DFT results

Compound; Space group; System; Theory; Result
Hf2ZrSiO8; I-4m2; +1.5% biaxial strain in the (001) plane, other dimensions held; HSE06 hybrid DFT; computed direct gap Eg,dir 5.945 eV
YScAlN₃; P3m1, #156; same cell size and shape as YScGaN₃; GW (G₀W₀@LDA); computed bandgap 1.31 eV